Calculated properties

r²SCAN gives Gd-doped, O-deficient tetragonal HfO2 (P42/nmc) with Gd on 6.25% of cation sites and compensating vacancies on 1.56% of O sites (epitaxial constraint: polar phase (001), biaxial strain +3%, orientation of lowest energy for this phase, 1 SQS, Hf30Gd2O63) (remark: not checked against measurements; the tetragonal cell is distorted, and is tetragonal only on average) a one third of the trace of the optical dielectric tensor of 4.48.
rev-vdW-DF2 predicts that SiH2F* → SiHF* + H* on Mo(110) (remark: this method missed its lab check) has an ETS − EIS, with the adsorbed reactant as initial state of 0.14 eV.
transition-state theory on rev-vdW-DF2//r²SCAN+rVV10 predicts that MoCl5 adsorbed on a full inhibitor layer of bis(dimethylamino)dimethylsilane (bound by SiMe2(NMe2)2 → SiC4H12N* + C2H6N*; 1.3 per nm²), less one molecule per cell, on clean W(110) (1.48 nm² supercell) (remark: not checked against measurements; with estimated vibrations) has an Ea(molecular desorption, 400 °C) in the Arrhenius rate law of 6.00 eV, a log10 of the first-order rate constant for molecular desorption in s⁻¹ at 250 °C of -39.1, a log10 of the first-order rate constant for molecular desorption in s⁻¹ at 400 °C of -26.2 and a log10 of the first-order rate constant for molecular desorption in s⁻¹ at 550 °C of -18.1.
GGA-PBEsol predicts that wurtzite Al0.67Sc0.33N with Mg on 12.5% of the cation sites and compensating vacancies on 4.17% of the N sites (stress-free, one quasi-random Al26Sc16Mg6N46 cell, single domain) (remark: the same calculation in r2SCAN+rVV10 missed its lab check) has a d33 of 60.2 pm/V, a d31 of -20.2 pm/V, a d15 of -2.6 pm/V and an effective piezoelectric coefficient d33,f of a clamped film along c of 23.85 pm/V.
HSE06 on r²SCAN geometries gives a Zn atom (bonded to 3 O; to 4 O without the defect; 2.49 Å from the defect) at an O vacancy (charge +2; the missing O was bonded to 1 Ga and 2 Zn; nearest metals Zn at 2.5 Å, Zn at 2.5 Å, Ga at 2.9 Å, Ga at 3.1 Å and Ga at 3.4 Å) in a-Ga-Zn-O (cation ratio Ga:Zn = 1:2) (remark: such values missed their lab check; a learned potential made the glass; includes a lasting rearrangement of the glass) a nuclear quadrupole coupling constant C_Q of ⁶⁷Zn of 43.4 MHz.
rev-vdW-DF2 predicts that pseudomorphic zinc on gold (110) (remark: the same calculation in r2SCAN+rVV10 missed its lab check on wetting; two layers have merged into one denser, buckled layer; includes a change of the substrate itself; a form with a torn or sheared substrate is lower) has an incremental formation energy per atom of layer 2 vs. unstrained bulk metal of 0.17 eV.
r²SCAN-D4//ωB97X-D3(BJ) gives the reaction AlH3(CO)(g) + e⁻ → AlH3⁻(g) + CO(g) (remark: not checked against measurements) a thermochemical threshold at 0 K of 0.00 eV.
PBEsol on rescaled r²SCAN geometries gives a suspended (101)-oriented film, 1.12 nm in thickness, of Al2Cu in I4/mcm (slab of 18 atomic planes cleaved to leave Al 0.34 Å above the underlying Cu plane on each face, conduction along [010] at 300 K) (remark: not checked against measurements; partly reconstructed from the ideal cut) a conductance per unit width in the ballistic limit (Fermi energy shifted by -0.2 eV) of 9.38 G₀/nm, a conductance per unit width in the ballistic limit (Fermi energy shifted by -0.1 eV) of 8.89 G₀/nm, a conductance per unit width in the ballistic limit (Fermi energy shifted by +0.1 eV) of 9.54 G₀/nm and a conductance per unit width in the ballistic limit (Fermi energy shifted by +0.2 eV) of 9.32 G₀/nm.
RPBE//rev-vdW-DF2 predicts that Co(CH2CHCH2)(CO)3/CoSi2(111) (Si-terminated) (remark: the same calculation in rev-vdW-DF2 missed its lab check; an adsorbed state has a lower form, perhaps behind a barrier) has an E_ads (negative if bound) of 0.29 eV and an E_f (vs. Co(s), CH4(g), H2O(g), H2(g)) of 9.91 eV.
B2GP-PLYP-D3(BJ)//ωB97X-D3(BJ) predicts that the gas-phase dissociation SnH(OMe)3 → Sn(OMe)3 + H (remark: not checked against measurements) has a bond dissociation energy (BDE) at 0 K of 2.89 eV.
ωB97X-D3(BJ) predicts that gaseous MoEtCl4⁺ (triplet, rearranged, cation of: tetrachloro(ethyl)molybdenum) has a shortest molybdenum–carbon distance of 3.446 angstrom and a shortest molybdenum–chlorine distance of 2.188 angstrom.
r²SCAN+rVV10 gives CHF3 adsorbed on the hydroxylated monoclinic ZrO2 (-111) surface (4.5 bridging OH/nm²) (intact molecule, surface coverage 0.75 nm^-2) a shortest adsorbate–surface F–Zr distance of 2.58 angstrom, a largest C-F bond length change, adsorbed minus free molecule of 0.032 angstrom and a largest C-H bond length change, adsorbed minus free molecule of -0.004 angstrom.
r²SCAN+rVV10 predicts that InMe3 adsorbed on GaN(0001), with NH2 on three in four of the top Ga atoms and NH3 on the rest (intact molecule, surface coverage 0.95 nm^-2) (remark: the slab has an unscreened polarization field) has an E_def(surface) of 0.17 eV, a molecular deformation energy on adsorption of 0.19 eV, an interaction term of the adsorption energy, with adsorbate and surface in their deformed geometries of -1.25 eV and an adsorption energy contribution from nonlocal vdW correlation of -0.38 eV.
r²SCAN predicts that an O atom (bonded to 4 In; 3.20 Å from the defect) at an O vacancy holding two H (charge +2; as one H on metal and a hydroxyl; the missing O was bonded to 4 In; nearest metals In at 2.0 Å, In at 2.1 Å, In at 2.7 Å, In at 2.8 Å and In at 3.8 Å) in glassy In2O3 (remark: such values missed their lab check; a learned potential made the glass) has a ¹⁷O C_Q of 2.92 MHz and a ηQ of 0.37.
transition-state theory on rev-vdW-DF2//r²SCAN+rVV10 predicts that the reaction O-[C4H12NSi]* + Hf(MeCp)2Me(OMe) → O-Hf(MeCp)2(OMe)* + [C4H12NSi]Me (Hf(MeCp)2Me(OMe) = methoxo(methyl)bis(methylcyclopentadienyl)hafnium) at a full inhibitor layer of bis(dimethylamino)dimethylsilane (bound by SiMe2(NMe2)2 + H* → SiC4H12N* + C2H7N; 1.7 per nm²), less one molecule per cell, on a-HfO2 (6.7 OH/nm²) (1.19 nm² supercell, gas pressure 10 Pa) (remark: not checked against measurements; an unconfirmed saddle; one patch of a glass that a learned potential made; other bonds change too; with estimated vibrations) has a log k (base 10, k in s⁻¹) for the surface reaction from the adsorbed state at 250 °C of -18.6.
RPBE//rev-vdW-DF2 gives the reaction CH2NH2* → CH2* + NH2* on Ru/Si-terminated CsCl-type RuSi(110) (remark: not checked against measurements) a ΔrE for separately adsorbed species of 0.50 eV.
r²SCAN+rVV10 predicts that In-doped, O-deficient tetragonal HfO2 (P42/nmc) with In on 6.25% of cation sites and compensating vacancies on 1.56% of O sites (fully relaxed, single Hf30In2O63 SQS) (remark: this method missed its lab check; the tetragonal cell is distorted, and is tetragonal only on average) has an energy relative to the polar orthorhombic Pca2_1 phase of 49.8 meV per formula unit.
ωB97X-D3(BJ) gives gaseous Nb(NtBu)F3⁺ (doublet, cation of: (tert-butylimido)trifluoroniobium) a lowest spin population on an individual fluorine atom from Hirshfeld analysis of 0.00 and a maximum Hirshfeld Nα − Nβ on one F atom of 0.03.
ωB97M-V//r²SCAN+rVV10 predicts that the reaction La* + 3 F* + 2 Hacac(g) → La vacancy + LaF(acac)2(g) + 2 HF(g) at a top La atom (originally bonded to 9 F) on LaF3(0001) (1.33 nm² cell) (remark: r2SCAN+rVV10 missed its lab check on which materials etch) has an energy of the overall reaction per atom removed of 5.66 eV.
one-shot HSE06 on r²SCAN+rVV10 orbitals and geometries predicts that a freestanding anatase-phase (I41/amd) TiO2 nanosheet with (112) faces and 6 cation layers (added O coverage of 1 per 29 Å² on each face, bound as peroxide) (remark: not checked against measurements; one-shot gaps come out too wide in this compound; the k-mesh can miss a band edge) has an electron affinity measured from the bulk EC to the mean of the two surface vacuum levels of 4.89 eV.
PBE0-D3(BJ) gives the gas-phase reaction Mo(OiPr)5 → MoH(OiPr)4 + Me2CO an absolute value of the TS imaginary frequency of 226 1/cm, a dTS(C-H), breaking bond of 1.904 angstrom, a dTS(Mo-O), breaking bond of 2.287 angstrom and a Mo···H separation in the TS structure for the nascent bond of 1.761 angstrom.
GGA-PBEsol gives cation-codoped polar orthorhombic ZrO2 containing Al (6.25% of cation sites) and Ta (6.25% of cation sites) (one Zr28Al2Ta2O64 quasi-random supercell as a single-domain (001) film, equibiaxial strain of -2%, Voigt axes set with 1 on the long axis and 3 on the polarization vector counted from the fluorite structure) (remark: not checked against measurements) an elastic modulus C11 of 407 GPa, an elastic modulus C22 of 375 GPa, an elastic modulus C33 of 395 GPa, an elastic modulus C23 of 145 GPa, an elastic modulus C13 of 126 GPa and an elastic modulus C12 of 178 GPa.
transition-state theory on rev-vdW-DF2//r²SCAN+rVV10 predicts that the reaction C3H9Si* + H2 → C3H10Si + H* at a full inhibitor layer of hexamethyldisilazane (bound by SiMe3(NHSiMe3) + H* → SiC3H9* + SiC3H11N; 0.7 per nm²) on methylated amorphous SiO2 (a model of SiOCH), with 2.8 Si-CH3 and 1.4 OH per nm² (1.45 nm² cell, gas at 10 Pa) (remark: r2SCAN+rVV10 missed its lab check on layers' densities and losses; one patch of a glass that a learned potential made; the slab may have a lower form) has an activation energy for reaction out of the adsorbed state from the Arrhenius equation at 250 °C of 2.54 eV, a log k (base 10, k in s⁻¹) for the surface reaction from the adsorbed state at 250 °C of -14.0, a log10 of the back-reaction rate constant in s⁻¹ at 250 °C of -2.6, an Ea for desorption of the gaseous product (Arrhenius, 250 °C) of 0.34 eV, a log10[k_des(product) (s⁻¹)] at 250 °C of 12.4 and a log10 of the fraction of impinging molecules that react at 250 °C of -27.0.
optB88-vdW//rev-vdW-DF2 gives CH2C on the (111) surface of rhodium (remark: the same calculation in rev-vdW-DF2 missed its lab check) a formation energy relative to CH4(g) and H2(g) of 1.65 eV.
r²SCAN with HSE06 band edges gives As incorporated on the O sublattice (As_O) in quartz-type GeO2 (at the chemical-potential limit giving the lowest formation energy, Δμ(As) = -0.07 eV, Δμ(O) = -2.62 eV (elemental references)) (remark: an unsure finite-size correction; not checked against measurements) an E_form at the VBM (q = +5) of -7.70 eV, an E_form at the VBM (q = +4) of -6.41 eV and an E_form at the VBM (q = +3) of -5.25 eV.
scalar-relativistic Hartree-Fock gives the Ca–Bi pair (neutral atoms, isolated) (lowest-lying state found, measured from the free-atom dissociation limit) (remark: not checked against measurements) a potential energy of interaction with the atoms 0.7 Å apart of 776.2 eV, a potential energy of interaction with the atoms 0.8 Å apart of 479.5 eV, a potential energy of interaction with the atoms 0.9 Å apart of 311.3 eV and a potential energy of interaction with the atoms 1 Å apart of 209.3 eV.
ωB97M-V//ωB97X-D3(BJ) gives the gas-phase dissociative ionization e⁻ + Ru(cod)(CO)2 → Ru(cod)(CO)⁺ + CO + 2 e⁻ (cod: 1,5-cyclooctadiene) (remark: not checked against measurements; far from the other functionals) a thermochemical threshold at 0 K of 7.78 eV.
r²SCAN+rVV10//rev-vdW-DF2 gives CH3O* dissociation to CH3* + O* on the TiN(100) surface exposing both N and Ti (remark: not checked against measurements) a ΔrE for separately adsorbed species of -0.21 eV.
r²SCAN+rVV10 gives wurtzite Al0.67Sc0.33N alloyed with Zn and Ti at 4.17% and 4.17% of the cation sites, respectively (fully relaxed, single Al28Sc16Ti2Zn2N48 SQS) a mean Z*⊥(Al), perpendicular to c of 2.68 e, a Z*33(Al), mean, with axis 3 along c of 2.80 e, a mean Z*⊥(Sc), perpendicular to c of 3.01 e, a Z*33(Sc), mean, with axis 3 along c of 3.28 e, a mean Z*⊥(Ti), perpendicular to c of 3.49 e and a Z*33(Ti), mean, with axis 3 along c of 4.18 e.
HSE06 on r²SCAN+rVV10 geometries predicts that rutile-structured TiO2 with 2 aluminum substituted for titanium and 1 missing oxygen atom per 8 formula units (most stable configuration found, (101)-oriented film pseudomorphic on IrO2, P1 symmetry) (remark: not checked against measurements) has a calculated energy gap of 3.81 eV.
LAK on r²SCAN geometries predicts that a Ga atom (bonded to 5 O at 1.89 to 2.00 Å) in a-Ga-Zn-O (cation ratio Ga:Zn = 5:1) (defect-free quenched configuration #1) (remark: such values missed their lab check; a learned potential made the glass) has a ⁷¹Ga quadrupole coupling C_Q (eQV_zz/h) of 24.7 MHz.
rev-vdW-DF2//r²SCAN+rVV10 gives hydroxylated h-La2O3(0001) (rearranged, surface OH) after OH → Br substitution at 10.0 nm⁻² (1.20 nm² surface cell) (remark: a rebuilt layer, which a real surface needn't reach) a vacuum potential energy step change from the unmodified surface, relative to the deep-slab potential of 2.24 eV.